Compound; System; Method; Remark; Result
a-SiO₂ slab with 4.1 surface OH per nm²; "reaction O-[C3H9Si]* + HfI4 → O-HfI3* + [C3H9Si]I at a full inhibitor layer of (dimethylamino)trimethylsilane (bound by SiMe3(NMe2) + H* → SiC3H9* + C2H7N; 2.8 per nm²), 1.45 nm² supercell, gas pressure 10 Pa"; transition-state theory on optB88-vdW//r2SCAN+rVV10; "not checked against measurements; one patch of a glass that a learned potential made; the slab has a lower form; with estimated vibrations"; base-10 logarithm of the unimolecular rate constant from the adsorbed state in s⁻¹ at 250 °C -5.8
InGaZnO₄ quenched into the amorphous state at 270 K ps⁻¹; "Ga atom (bonded to 4 O; 3.26 Å from the defect) at an O vacancy holding one H (charge -1; as H on metal; the missing O was bonded to 1 In, 1 Ga and 1 Zn; nearest metals Zn at 1.5 Å, Ga at 2.0 Å, In at 2.8 Å, In at 3.2 Å and Ga at 3.3 Å)"; r²SCAN; "such values missed their lab check; a learned potential made the glass; it may ionize in a larger cell; metals trap two of the electrons, and in HSE06 such forms are almost never as stable as charge +1; the sign means little, as η is near 1"; "C_Q(⁷¹Ga) 9.4 MHz; asymmetry parameter of the nuclear quadrupole interaction 0.93"